## cubic Y2O3, interstitial He atom (He_i), at the global minimum of its migration energy profile
DFT-r2SCAN results
remark: not checked against measurements
algebraically smallest eigenvalue of P_ij, the elastic dipole tensor, in the 0 charge state (positive if the crystal expands): 1.6 eV
middle principal value of the elastic dipole tensor P_ij at q = 0 (positive = expands the crystal): 1.9 eV
largest eigenvalue of the defect force-dipole tensor at charge 0 (positive when the defect expands the lattice): 1.9 eV

## amorphous ternary oxide containing indium and zinc in a mole ratio of 1 to 5, In atom (bonded to 5 O; 3.75 Å from the defect) at an O vacancy (charge 0; the missing O was bonded to 4 Zn; nearest metals Zn at 1.6 Å, Zn at 1.7 Å, Zn at 1.8 Å, Zn at 2.0 Å and Zn at 3.4 Å)
DFT-r2SCAN results
remark: not checked against measurements; a learned potential made the glass; with the core hole its sign may differ
initial-state contribution to the In 1s binding energy shift from the average over In atoms in the defect-free film: 0.10 eV
initial-state ΔBE(In 1s) vs. the same atom without the defect: 0.06 eV

## amorphous In-Ga-Zn-O (In:Ga:Zn = 2:3:1), O atom (bonded to 1 In and 2 Ga; 2.70 Å from the defect) at an O vacancy holding one H (charge +1; as H on metal; the missing O was bonded to 2 In and 2 Ga; nearest metals Ga at 1.9 Å, Ga at 2.4 Å, In at 2.4 Å, In at 2.8 Å and In at 3.4 Å)
LAK on r2SCAN geometries results
remark: such values missed their lab check; a learned potential made the glass
NQCC C_Q for ¹⁷O: 4.60 MHz

## gas-phase dissociation MgCp(NEt2) → MgCp + NEt2
r2SCAN-D4//ωB97X-D3(BJ) results
remark: not checked against measurements
bond dissociation energy at 0 K: 2.77 eV

## Ir(acac)3* → Ir(CH3C(O)CC(CH3)O)(acac)2* + H* on CO-modified Ir(111) (CO coverage 3.7 nm⁻²), 1.61 nm² cell, acac: acetylacetonate
harmonic transition-state theory on rev-vdW-DF2 results
remark: this method missed its lab check on clean surfaces' barriers; may be too fast, as any rise to the separated fragments isn't counted
log10(k_f/s⁻¹) at 200 °C: 9.0
log10(k_f/s⁻¹) at 300 °C: 9.8
log10(k_f/s⁻¹) at 400 °C: 10.3

## niobium nitride (Nb4N3) (I4/mmm, No. 139), V_Nb–H complex, lowest in energy of the symmetry-distinct Nb sites, H–Nb coordination number 5
DFT-r2SCAN results
ħω_min of the three H normal modes (frozen host): 75 meV
energy quantum of the second-highest of the three localised hydrogen vibrations with the host held fixed: 75 meV
highest vibrational mode energy ħω of H (host atoms fixed): 137 meV

## SiO2 on InGaZnO4 (both amorphous), O vacancy with added NH (charge 0; 1.6 Å into the amorphous InGaZnO4 from the interface; nearest its centre are H at 0.5 Å, N at 0.5 Å and In at 2.3 Å) in a stack
PBEsol on HSE06 geometries results
remark: atoms' shifts narrowly missed their lab check; one small model of the interface
defect-induced Zn 2p BE shift without final-state effects (mean of 2 atoms 3.6 Å from the defect center): 0.03 eV

## HfZrO4 (Cmmm), interstitial Pd
r2SCAN with HSE06 band edges results
remark: a lower state may be missing; less sure for a partly filled d or f shell; an unsure finite-size correction; the host's gap may be too narrow
E(+4/+3) - E_VBM: 1.38 eV
E_CBM - E(+4/+3): 3.91 eV

## alpha-Al2O3, complex of Hf incorporated on the Al sublattice and a vacant O site (Hf_Al–Va_O), lowest-energy structure taken separately for each charge
DFT-HSE06 results
remark: the spin is unsure; the supercell may bias an open shell's anisotropy; not checked against measurements
Fermi level above E_V at which the stable charge state changes between 0 and -1, for a hydrostatic volume change of -1.5%: 6.628 eV
Fermi level above E_V at which the stable charge state changes between 0 and -1, for a hydrostatic volume change of +1.5%: 6.519 eV
defect level E(0/-1) − E_v, (001) biaxial strain of -2%: 6.652 eV
defect level E(0/-1) − E_v, (001) biaxial strain of +2%: 6.309 eV
(0/-1) charge transition level above the VBM at -1% strain under uniaxial stress along [100], most favorable defect orientation: 6.568 eV
(0/-1) charge transition level above the VBM at +1% strain under uniaxial stress along [100], most favorable defect orientation: 6.505 eV

## Ge-doped t-Hf0.25Zr0.75O2 (P42/nmc, 3.12% Ge on cation sites), fully relaxed Zr24Hf7GeO64 supercell, one special quasi-random structure
DFT (LDA) results
remark: not checked against measurements
calculated band gap (counting any defect levels): 4.1 eV

## Ni2Al3 (P-3m1), Os on Al's site, the lowest of the inequivalent sites, rich limits set by the pure elements or spontaneous vacancies, ignoring other compounds
optB86b-vdW on r2SCAN geometries results
remark: not checked against measurements
defect formation energy of dissolved Os, Ni-rich chemical potentials, bulk Os reference: 1.35 eV
defect formation energy of dissolved Os, Al-rich chemical potentials, bulk Os reference: 2.38 eV

## Cl-terminated Si0.5Ge0.5(100)-(2×1) with one Cl per dimer atom, etch step (*Ge)GeCl3 → *GeCl + GeCl2(g) (GeCl2 leaving; once the site has reacted with 2 HCl), reactive Ge, pre-reaction bond lengths Cl 2.15, Cl 2.15, Cl 2.16, Ge 2.49 Å, 2.15 Å and 2.49 Å bonds broken, 1.22 nm² supercell
rev-vdW-DF2//r2SCAN+rVV10 results
remark: not checked against measurements; includes the strain of a crowded layer; may include the relief of strain in an etched pit; one random arrangement of the alloy
reaction energy with the products still on the surface, before desorption: -0.07 eV

## tetragonal rutile SnO2, Mg incorporated on the Sn sublattice (Mg_Sn), charge state -2
HSE06 (partly with r2SCAN force constants) + T-matrix results
remark: not checked against measurements; the defect's scattering is probably a little low; a charged defect's resonance can depend on the cell's size
lowest resonant phonon-scattering frequency, sharp or broad, from the scattering phase shifts: 4.7 THz

## H interstitial in amorphous In-Hf-Zn-O (In:Hf:Zn = 3:1:2), mean over samples, E_F = E_CBM, vs. ½H2
DD-PBE0 results
remark: a learned potential made the glass; the activation energy is too high, to judge by measurements on In-Ga-Zn oxides
formation plus migration energy for long-range diffusion, from the lowest-energy site, charge state +1: 0.75 eV

## aqueous conversion of [Cu(C5H10NO2S)(H2O)3]⁺ (octahedral, doublet, ligand bound by 1 amine N, 1 carboxyl O and 1 thioether S) to [Cu(C5H10NO2S)(H2O)4]⁺ (octahedral, doublet, ligand bound by 1 amine N and 1 carboxyl O), balanced by liquid water; ligand, in any protonation state: L-methioninate
r2SCAN-D4/SMD//B3LYP-D4 with no outer waters results
remark: not checked against measurements
standard-state Gibbs free energy change (25 °C): 17.7 kJ/mol

## amorphous ternary oxide containing indium and zinc in a mole ratio of 2 to 1, In atom (bonded to 5 O and 1 H; to 5 O without the defect; 1.92 Å from the defect) at interstitial H (charge -1; as H on metal; nearest metals In at 1.8 Å, In at 1.9 Å, Zn at 2.9 Å, In at 3.0 Å and In at 3.2 Å)
LAK on r2SCAN geometries results
remark: such values missed their lab check, which had only other elements; a learned potential made the glass; usually not the lowest form at this charge
¹¹⁵In C_Q: -118 MHz

## amorphous In-Ga-Zn-O (In:Ga:Zn = 4:1:1), In atom (bonded to 5 O; to 6 O without the defect; 2.56 Å from the defect) at an O vacancy (charge +2; the missing O was bonded to 4 In; nearest metals In at 2.0 Å, In at 2.3 Å, In at 2.5 Å, In at 2.6 Å and In at 3.1 Å)
DFT-r2SCAN results
remark: such values missed their lab check, which had only other elements; a learned potential made the glass; includes a lasting rearrangement of the glass
¹¹⁵In C_Q: 273 MHz
quadrupole asymmetry parameter η: 0.62

## amorphous HfO2 bearing 6.7 OH groups per square nanometer, C atom (bonded to 3 H and N; one of 8 alike) of intact adsorbed Zr(NMe2)4, surface coverage 0.84 nm⁻²
HSE06 ΔSCF on r2SCAN+rVV10 geometries results
remark: not checked against measurements; one small patch, and a learned potential made the glass; at best metastable, as a reacted form is lower; a bond of the surface opens
C 1s core-level shift (CLS) vs. gas-phase Zr(NMe2)4 C bonded to 3 H and N, mean of 8 alike atoms: -0.52 eV

## Ar at the Σ17 (530)[001] symmetric tilt grain boundary in bcc Mo, one solute atom per 0.87 nm²
RPBE results
remark: the same calculation in r2SCAN missed its lab check
solute binding energy at the most stable site relative to a substitutional site in bulk Mo, negative if bound: -1.83 eV

## amorphous ternary oxide containing gallium and zinc in a mole ratio of 1 to 5, O atom (bonded to 4 Zn; 3.20 Å from the defect) at interstitial H (charge -1; as a hydroxyl; nearest metals Zn at 2.5 Å, Zn at 2.5 Å, Zn at 2.8 Å, Zn at 2.9 Å and Ga at 3.0 Å)
HSE06 on r2SCAN geometries results
remark: such values missed their lab check; a learned potential made the glass; metals trap two of the electrons, and in HSE06 such forms are almost never as stable as charge +1; includes a lasting rearrangement of the glass
NQCC C_Q for ¹⁷O: -1.74 MHz

## Cu (Fm-3m, No. 225), ordered alloy with Ag substituting for 1 of 16 Cu atoms, neutral Im-3m Cu15Ag cell, [110] uniaxial tensile loading, all other stresses relaxed to zero
RPBE results
remark: not checked against measurements; earlier instabilities weren't tested
ideal tensile strength σ_ideal at the first Cauchy stress maximum: 3.95 GPa
engineering tensile strain at peak stress: 7.5 %
ideal tensile strength change (σ_alloy − σ_host)/σ_host: -10.9 %

## a-SiO2 slab with a surface OH concentration of 4.1 per nm², reaction O-H* + O-B(NMe2)2* → (O)2B(NMe2)* + HNMe2 (later ligand exchange; following O-H* + B(NMe2)3 → O-B(NMe2)2* + HNMe2; the grafted B is bonded to one O of the surface), in-plane supercell area of 1.45 nm²
r2SCAN+rVV10 results
remark: not checked against measurements; one patch of a glass that a learned potential made
reaction energy to the separated products: 0.27 eV
reaction energy to the separated products, at the best site found: 0.18 eV
ΔE_r to the adsorbed state, before desorption: -0.30 eV
desorption energy E_des of the gaseous product: 0.57 eV

## F on O's site in amorphous In2O3, at an O site originally bonded to In at 2.10 Å, In at 2.18 Å, In at 2.21 Å, In at 2.22 Å, Fermi level at the conduction band minimum, against ½F2 and ½O2
DD-PBE0 results
remark: a learned potential made the glass; not checked against measurements; one site in one model
energy required to form the defect in charge state +1: -1.32 eV

## indium gallium zinc oxide (InGaZnO4) (P2/m, No. 10), Rh incorporated on the Ga sublattice (Rh_Ga), Ga and Zn ordered in rows, charge 0, spin 1, about Cs symmetry, nucleus: Ga with 5 O at 1.87 to 2.19 Å, 3.35 Å from the atom with the most spin, mean of 2 alike
DFT-HSE06 results
nuclear quadrupole coupling constant (NQCC) of gallium-69: 11.7 MHz
η: 0.47
integrated spin magnetization in the atom's Voronoi volume: 0.007 electrons
N_s↑ − N_s↓ in the atom's PAW sphere: 0.002 electrons
net p-electron spin within the atom's projector augmented-wave sphere: 0.003 electrons
d contribution to the site's PAW-sphere spin magnetisation: 0.003 electrons